## 3R-molybdenum(IV) sulfide (R3m, #160), N_i
DD-RSH-CAM results
remark: a lower state may be missing; this method missed its lab check
charge-state transition level (0/-) referenced to the VBM: 0.61 eV
charge-state transition level (0/-) under the CBM: 0.77 eV

## in-layer S_int in 2H-WS2 (free-standing monolayer, ε_xx = ε_yy = +4%)
dielectric-dependent range-separated hybrid r²SCAN results
remark: the same atoms are lower as another defect; one charge is never the lowest in HSE06 (negative U); such values missed their lab check
charge-state transition level (0/-) referenced to the VBM: 2.08 eV
charge-state transition level (0/-) under the CBM: -0.17 eV
ε(0/-1) − E_vac: -4.09 eV

## 4H-SiC (P63mc), interstitial H next to interstitial H, in its lowest form at each charge
DD-r²SCAN results
remark: the pair may not be bound; not checked against measurements
charge-state transition level (2+/0) referenced to the VBM: 0.93 eV
pressure coefficient of the (+2/0) transition level relative to the valence band maximum: -5 meV/GPa
shift per unit pressure of the (+2/0) trap depth measured from the conduction band edge, E_C − E_T: 8 meV/GPa

## diamond cubic silicon (Fd-3m, #227), nearest-neighbor Au_Si–Sb_Si pair, net spin 1 μB at charge +1 and 2 μB at charge 0
DFT-r2SCAN results
remark: the spin is unsure; this method missed its lab check
charge-state transition level (+/0) referenced to the VBM: 0.15 eV
charge-state transition level (+/0) under the CBM: 0.63 eV

## baddeleyite (zirconium oxide), Sn_Zr
DD-RSH-CAM results
charge-state transition level (0/2-) referenced to the VBM: 5.06 eV
charge-state transition level (0/2-) under the CBM: 1.23 eV

## substitutional defect Bi_S in an unsupported 1T-HfS2 sheet one monolayer thick
DFT-HSE06 results
remark: such values missed their lab check
charge-state transition level (0/-) referenced to the VBM: 1.72 eV
charge-state transition level (0/-) under the CBM: 0.46 eV
ε(0/-1) − E_vac: -5.34 eV

## wurtzite gallium(III) nitride (P63mc, #186), Ru_i, net spin 0 μB at charge +2 and 1 μB at charge +1
DD-r²SCAN results
remark: one charge is never the lowest (negative U)
charge-state transition level (2+/+) referenced to the VBM: 2.77 eV
charge-state transition level (2+/+) under the CBM: 0.92 eV

## Ge substitutional at the Mo site of freestanding single-layer 2H-MoTe2
r²SCAN+rVV10 results
remark: such values missed their lab check
charge-state transition level (+/0) referenced to the VBM: -0.01 eV
charge-state transition level (+/0) under the CBM: 1.18 eV
ε(+1/0) − E_vac: -5.09 eV
charge-state transition level (0/-) referenced to the VBM: 0.69 eV
charge-state transition level (0/-) under the CBM: 0.48 eV
ε(0/-1) − E_vac: -4.39 eV

## zinc-blende InP (F-43m), interstitial Mo
DD-RSH-CAM results
remark: a lower state may be missing; less sure for a partly filled d or f shell; this method missed its lab check
charge-state transition level (2+/+) referenced to the VBM: 0.50 eV
charge-state transition level (2+/+) under the CBM: 0.95 eV

## zinc-blende GeSi, Pt_Si
G0W0@r²SCAN + r²SCAN relaxation energies results
remark: spin-orbit coupling matters here, and is left out; less sure for a partly filled d or f shell; not converged with the cell's size; not checked against measurements
charge-state transition level (0/-) referenced to the VBM: 0.83 eV

## corundum (aluminium oxide), Ir_Al, net spin 3 μB at charge +3 and 2 μB at charge +2
DFT-HSE06 results
charge-state transition level (3+/2+) referenced to the VBM: 0.23 eV
charge-state transition level (3+/2+) under the CBM: 7.88 eV

## β-gallia (C2/m, #12), Cr_Ga, on the Ga site with 4 O neighbours at a mean 1.84 Å, net spin 0 μB at charge +3 and 1 μB at charge +2
DFT-HSE06 results
charge-state transition level (3+/2+) referenced to the VBM: 0.33 eV
charge-state transition level (3+/2+) under the CBM: 3.88 eV

## In3AlAs4 (P-43m), Cu on Al's site, an ordered alloy
DD-RSH-CAM results
remark: spin-orbit coupling matters here, and is left out; may be too deep; less sure for a partly filled d or f shell; this method missed its lab check
charge-state transition level (0/-) referenced to the VBM: 0.04 eV
charge-state transition level (0/-) under the CBM: 1.11 eV

## monoclinic HfO2 (P21/c), Re on Hf's site, in its lowest form at each charge
DFT-HSE06 results
remark: not checked against measurements
charge-state transition level (+/0) referenced to the VBM: 2.95 eV
pressure coefficient of the (+1/0) transition level relative to the valence band maximum: 31 meV/GPa
shift per unit pressure of the (+1/0) trap depth measured from the conduction band edge, E_C − E_T: -30 meV/GPa

## α-silicon nitride, Mn_Si, on the 6c site with 4 N neighbours at a mean 1.74 Å
DFT-HSE06 results
remark: less sure for a partly filled d or f shell; the host's gap may be too narrow; this method missed its lab check
charge-state transition level (+/0) referenced to the VBM: 0.84 eV
charge-state transition level (+/0) under the CBM: 5.29 eV
charge-state transition level (0/-) referenced to the VBM: 1.87 eV
charge-state transition level (0/-) under the CBM: 4.27 eV
charge-state transition level (-/2-) referenced to the VBM: 3.31 eV
charge-state transition level (-/2-) under the CBM: 2.82 eV

## single N-for-O substitution in an amorphous oxide with cation composition In:Ga:Zn = 1:1:2, mean over 3 sites with 2 In + 2 Zn around the replaced O
DFT-HSE06 results
remark: a learned potential made the glass; not checked against measurements, and a related check on crystals missed
charge-state transition level (+/-) referenced to the VBM: 1.53 eV

## c-indium sesquioxide, Sc_In, in its lowest form at each charge
DD-r²SCAN results
remark: not checked against measurements
charge-state transition level (+/0) referenced to the VBM: 0.62 eV
pressure coefficient of the (+1/0) transition level relative to the valence band maximum: -15 meV/GPa
shift per unit pressure of the (+1/0) trap depth measured from the conduction band edge, E_C − E_T: 50 meV/GPa

## ScAl7N8 (Cm), Na on Sc's site, an ordered alloy
DD-RSH-CAM results
charge-state transition level (-/2-) referenced to the VBM: 2.74 eV
charge-state transition level (-/2-) under the CBM: 3.27 eV

## α-quartz SiO2 (P3221), As on Si's site next to interstitial H, net spin 1 μB at charge +1 and 0 μB at charge 0, in a metastable form at charge +1
DFT-r2SCAN results
remark: it has rearranged away from the named sites; one charge is never the lowest (negative U); this method missed its lab check
charge-state transition level (+/0) referenced to the VBM: 0.59 eV
charge-state transition level (+/0) under the CBM: 6.02 eV

## CuAu-ordered GaAlAs2, P_i, an ordered alloy
DD-RSH-CAM results
remark: a lower state may be missing; this method missed its lab check
charge-state transition level (+/-) referenced to the VBM: 0.92 eV
charge-state transition level (+/-) under the CBM: 1.12 eV

## interstitial Ga solute atom in hydrogen-containing amorphous silicon nitride (SiN:H, 20% H), mean over cells' lowest sites
DD-PBE0 on r²SCAN geometries results
remark: not checked against measurements; the glass is a bond-switching model; the guest binds to a flaw of the glass in some cells
charge-state transition level (3+/+) referenced to the VBM: 1.49 eV
charge-state transition level (+/0) referenced to the VBM: 3.73 eV

## interstitially incorporated Sb in amorphous Si2N2O, mean over cells' lowest sites
DFT-r2SCAN results
remark: not checked against measurements; a learned potential made the glass; the guest binds to a flaw of the glass in some cells; inside a band
charge-state transition level (3+/2+) referenced to the VBM: -0.05 eV

## rutile magnesium fluoride (P42/mnm, #136), B_Mg
DD-RSH-CAM results
remark: the host's gap may be too wide; this method missed its lab check
charge-state transition level (+/0) referenced to the VBM: 11.27 eV
charge-state transition level (+/0) under the CBM: 2.94 eV
charge-state transition level (0/-) referenced to the VBM: 11.65 eV
charge-state transition level (0/-) under the CBM: 2.56 eV

## Ni interstitial within a freestanding 1T-PtSe2 monolayer
r²SCAN+rVV10 + spin-orbit coupling results
remark: the same atoms are lower as another defect; such values missed their lab check
charge-state transition level (+/0) referenced to the VBM: -0.13 eV
charge-state transition level (+/0) under the CBM: 1.53 eV
ε(+1/0) − E_vac: -5.88 eV

## GaAl7N8 (Cm, #8), Mo_i, an ordered alloy
r²SCAN with HSE06 band edges results
remark: a lower state may be missing; less sure for a partly filled d or f shell; a charge may not be stable; the host's gap may be too narrow
charge-state transition level (0/-) referenced to the VBM: 5.10 eV
charge-state transition level (0/-) under the CBM: 0.13 eV
charge-state transition level (-/2-) referenced to the VBM: 5.14 eV
charge-state transition level (-/2-) under the CBM: 0.09 eV

## h-boron nitride, C_B
DD-RSH-CAM results
remark: this method missed its lab check
charge-state transition level (+/0) referenced to the VBM: 4.25 eV
charge-state transition level (+/0) under the CBM: 2.48 eV
charge-state transition level (0/-) referenced to the VBM: 6.19 eV
charge-state transition level (0/-) under the CBM: 0.54 eV

## cubic diamond (carbon), nearest-neighbor Ge_C–Vac_C pair, net spin 1 μB at charge -1 and 0 μB at charge -2
DD-r²SCAN results
charge-state transition level (-/2-) referenced to the VBM: 2.87 eV
charge-state transition level (-/2-) under the CBM: 2.72 eV

## cadmoselite (cadmium selenide), Ge_Se
G0W0@r²SCAN + r²SCAN+rVV10 relaxation energies results
remark: spin-orbit coupling matters here, and is left out; a charge may not be stable; an unsure finite-size correction; may be too deep; not converged with the cell's size; not checked against measurements
charge-state transition level (4+/2+) referenced to the VBM: 0.28 eV

## O on an outer site of S in free-standing monolayer TiS3
r²SCAN+rVV10 results
remark: an unsure charge correction; such values missed their lab check
charge-state transition level (0/2-) referenced to the VBM: 1.16 eV
charge-state transition level (0/2-) under the CBM: -0.64 eV
ε(0/-2) − E_vac: -4.43 eV

## B-tantalum(V) oxide, P_i
r²SCAN with HSE06 band edges results
remark: a lower state may be missing; a charge may not be stable; the host's gap is unsure
charge-state transition level (3+/-) referenced to the VBM: 3.94 eV
charge-state transition level (3+/-) under the CBM: 0.80 eV
charge-state transition level (-/3-) referenced to the VBM: 4.54 eV
charge-state transition level (-/3-) under the CBM: 0.20 eV

## N on O's site in amorphous In-Ga oxide (In:Ga = 3:1), at an O site originally bonded to In at 2.14 Å, In at 2.19 Å, In at 2.28 Å
DFT-r2SCAN results
remark: a learned potential made the glass; not checked against measurements, and a related check on crystals missed; one site in one model
charge-state transition level (+/-) referenced to the VBM: 1.16 eV

## Ge-for-Sn substitution in a freestanding monolayer of SnO
DFT-HSE06 results
remark: an unsure charge correction; such values missed their lab check
charge-state transition level (2+/0) referenced to the VBM: 0.69 eV
charge-state transition level (2+/0) under the CBM: 3.30 eV
ε(+2/0) − E_vac: -5.41 eV